{"formula": "Sr4GeSe5", "sg": "I4", "case": "on the lattice of Ca4GeSe5", "xc": "PET-OMAD-S (machine-learned potential)", "lowest optical phonon frequency at Γ (imaginary shown as negative) [cm⁻¹]": 60.56}
{"formula": "Mg2ZnAs2", "sg": "P3m1", "case": "-0.75% biaxial strain in the (0001) plane", "xc": "r2SCAN", "lattice constant a [Å]": 4.107, "c-axis length [Å]": 6.761, "volumetric mass density [g/cm3]": 4.436, "mean nearest-neighbour distance [Å]": 2.593, "shortest Zn–neighbor distance in the first coordination shell [Å]": 2.524, "maximum distance from Zn to its first-shell neighbors [Å]": 2.962}
{"formula": "trigonal Nb₃Ta₂Mo₄", "sg": "P-3m1", "xc": "HSE12", "remark": "doubtful", "mean density of states in a window of roughly ±0.2 eV centred on EF [states/eV per atom]": 0.617}
{"formula": "AlB2-type TiB₂", "xc": "OFR2", "mean density of states in a window of roughly ±0.4 eV centred on EF [states/eV per atom]": 0.143, "direction-averaged Drude plasma frequency [eV]": 3.586, "ωp (basal plane) [eV]": 3.675, "ρ × λ (directional average) [10⁻¹⁶ Ω m²]": 22.91, "in-plane ρλ product [10⁻¹⁶ Ω m²]": 21.04, "ρλ along the c-axis [10⁻¹⁶ Ω m²]": 27.87}
{"formula": "trigonal Ti₆O", "sg": "P-31m", "case": "+1% [11-20] uniaxial strain", "xc": "HSE06", "calculated band-gap energy [eV]": 0.0}
{"formula": "NaScCdF6", "sg": "P3", "xc": "PBEsol", "calculated minimum direct energy gap [eV]": 5.168}
{"formula": "tetragonal PtCuAl₂", "sg": "I4/mmm", "xc": "PBEsol", "B0 [GPa]": 170}
{"formula": "cubic GaN", "case": "-1% equibiaxial strain in (110)", "xc": "r2SCAN+D3(BJ)", "strain energy [meV/atom]": 3.083, "mean in-plane stress (negative in compression) [GPa]": -4.241}
{"formula": "tetragonal AuLi", "sg": "I4₁/amd", "xc": "r2SCAN+D3(BJ)-ATM", "average volume per atom [Å³/atom]": 15}
{"formula": "Zr4AuIn3", "sg": "P4/mmm", "xc": "SevenNet-l3i5 (machine-learned potential)", "lowest optical phonon frequency at Γ (imaginary shown as negative) [cm⁻¹]": 39.61}
{"formula": "monoclinic Sc₅GaN₆", "sg": "P2/m", "xc": "LDA", "E_f [eV per atom]": -2.0}
{"formula": "tetragonal RbNa₂SbO₄", "sg": "I-42m", "case": "+1% equibiaxial strain in (001)", "xc": "mTASK", "calculated minimum direct energy gap [eV]": 5.190}